{"formula": "(101) surface of α-cristobalite SiO₂ with 4.9 Q³ silanols per nm²", "case": "reaction O-H* + Si2Cl6 → O-SiCl3* + SiHCl3 (first ligand exchange; SiCl3 = trichlorosilyl), cell area 1.63 nm²", "xc": "r²SCAN+rVV10", "remark": "not checked against measurements", "reactant adsorption energy (negative if bound) [eV]": -0.62, "E_rxn (non-interacting reactants to non-interacting products) [eV]": -1.36, "overall reaction energy at the most favourable site found (isolated reactants → isolated products) [eV]": -1.47, "energy of the adsorbed products relative to the separated reactants, prior to desorption [eV]": -1.68, "energy cost of releasing the product molecule from the surface into the gas phase [eV]": 0.31}